Ni8GeSi7 (Pm, No. 6), +3.6% uniaxial deformation along [001] / DFT (LDA) (remark: doubtful: it includes the strain energy of another functional's geometry) / ΔE vs. the undeformed cell 12.68 meV/atom
FeAs2F12 (I-42d, No. 122) / PBE+U / unit-cell parameter a 7.595 Å / cell length c 15.45 Å
platinum ditelluride (PtTe2) (P-3m1, No. 164) / PBE+D3(BJ) / ρ 10.35 g/cm³ / ⟨d_NN⟩ 2.705 Å / unit-cell parameter a 4.052 Å / cell length c 5.081 Å / mean distance between the platinum site and the 6 closest atoms 2.705 Å [expt.: density = 10.16 g/cm³ (moncheite), a = 4.02, c = 5.22 Å (CdI2 type)]
BaPd2CSe (P4mm), +1% biaxial strain in the (100) plane / DFT (PBEsol) / V/N 19.0 A^3/atom